First-principles data

- a Σ9(114) grain boundary in Mo, second form: LDA (Quantum ESPRESSO, on a learned potential's structure, mesh ang: 45) γGB 2.318 J m⁻²
- Ru (10-14) grain boundary (structure 2): r²SCAN γGB 1.903 J m⁻², excess volume Vex 0.279 Å, area-specific resistance 0.511 fΩ m²